DFT results

## Lu₄C₂SbAs (P-6m2, No. 187)
PET-OMat-S (machine-learned potential) results
elastic constant C44: 56.73 GPa
Poisson's ratio (Hill average): 0.262
longitudinal speed of sound in a polycrystal: 4.055 km/s
transverse speed of sound in a polycrystal: 2.304 km/s
elastic Debye temperature: 282.4 K

## Ga₃AlP₂Sb₂ (R3m, No. 160)
PET-OMat-S (machine-learned potential) results
elastic constant C44: 30.12 GPa
Poisson's ratio (Hill average): 0.259
Vickers hardness (empirical estimate): 4.825 GPa
longitudinal speed of sound in a polycrystal: 4.707 km/s
transverse speed of sound in a polycrystal: 2.686 km/s
elastic Debye temperature: 302.4 K

## TiNbWN3 (P-6)
MACE-MPA-0 (machine-learned potential) results
elastic constant C44: 112.3 GPa
Poisson's ratio (Hill average): 0.320
longitudinal speed of sound in a polycrystal: 7.432 km/s
transverse speed of sound in a polycrystal: 3.827 km/s
elastic Debye temperature: 589.9 K

## ZrAlC₂ (P4/mmm, No. 123)
PET-OMAD-S (machine-learned potential) results
elastic constant C44: 72.46 GPa
Poisson's ratio (Hill average): 0.272
longitudinal speed of sound in a polycrystal: 8.079 km/s
transverse speed of sound in a polycrystal: 4.524 km/s
elastic Debye temperature: 664.2 K